Calculated properties

Q: What does r²SCAN+rVV10 give for AmCl6Fr2K [Fm-3m, No. 225]?
A: The site moments (Am) is 5.71 μB.

Task: estimate the r²SCAN result for BiGa2Y [P4/mmm, No. 123].
Answer: mean Bader basin volume (Y) 16.6 Å³, mean Bader basin volume (Ga) 22.7 Å³ and mean Bader basin volume (Bi) 30.4 Å³

Q: What does r²SCAN give for Na4O8RuSc3 [R-3m, No. 166]?
A: The mean spins with what they induce (Ru) is 1 μB.

Q: What does r²SCAN give for yttrium fluoride (YF3) [P6_3/mmc, No. 194]?
A: The gap slope with pressure is 33.4 meV/GPa, the theoretical gap slope with log volume is -4.77 eV, the theoretical least direct gap slope with log volume is -5.53 eV and the hydrostatic bulk modulus is 143 GPa.

Q: What does r²SCAN give for CoZn6 [Fm-3m, No. 225]?
A: The site moments (Co) is 1.19 μB.

Q: What does r²SCAN+rVV10 give for C18H16CoN6O2S2 [P-1, No. 2]?
A: The electron density of states mass is 12 m_e, the effective density of conduction states at 300 K is 1e+21 per cm³, the distance to the next conduction band of its spin is 0.44 eV, the distance to the conduction bottom of the other spin is 0.51 eV, the hole mass is 9.5 m_e and the hole mass within layers is 11 m_e.

Q: What does r²SCAN give for CuO8V3 [Cm, No. 8]?
A: The bulk modulus is 80 GPa.

Q: What does r²SCAN give for Al2Cu4Zr3 [C2/m, No. 12]?
A: The electrons per atom (filled shells, Zr 4d) is 3.1, the band centre from the Fermi level (filled shells, Zr 4d) is -2.01 eV, the electrons per atom (filled shells, Cu 3d) is 9.6, the band centre from the Fermi level (filled shells, Cu 3d) is -3.35 eV, the electrons per atom (filled shells, Al 3p) is 2.7 and the band centre from the Fermi level (filled shells, Al 3p) is -2.47 eV.

Q: What does r²SCAN give for Bi2Hf3Pt4Sb2 [I-42m, No. 121]?
A: The shear modulus is 48.8 GPa, the Young's modulus is 129 GPa, the Poisson ratio is 0.32, the density is 12.6 g/cm³, the hydrostatic bulk modulus is 120 GPa and the universal anisotropy index is 0.16.

Q: What does r²SCAN+rVV10 give for Br4MgSr [P2/m, No. 10]?
A: The electron mass within layers is 0.35 m_e, the electron density of states mass is 0.39 m_e, the effective density of conduction states at 300 K is 6.1e+18 per cm³, the distance to the next conduction band is 0.89 eV, the hole mass is 1.3 m_e and the hole mass within layers is 3.5 m_e.

Q: What does r²SCAN+rVV10 give for In2S2SeSi [P-1, No. 2]?
A: The bulk modulus is 20 GPa.

Task: estimate the r²SCAN+rVV10 result for CuTcBr6 [C2/m].
Answer: hole density of states mass 5.8 m_e, effective density of valence states at 300 K 3.5e+20 per cm³ and distance to the next valence band of its spin 0.00 eV

Q: What does HSE give for I8Li5Mn [Cmmm, No. 65]?
A: The sizes of the largest moments within atomic spheres (Mn) is 4.33 μB.

Q: What does r²SCAN give for Ag5CaMg4 [P4/mmm, No. 123]?
A: The mean Bader charge (Ca) is 1.32 e, the mean Bader charge (Mg) is 1.54 e and the mean Bader charge (Ag) is -1.50 e.

Task: estimate the r²SCAN+rVV10 result for BaBiSe3 [C2/m, No. 12].
Answer: band centre from the valence band top (filled shells, Se 4p) -1.91 eV

Q: What does r²SCAN give for BaGaO8P2 [C2/m, No. 12]?
A: The density is 4.08 g/cm³.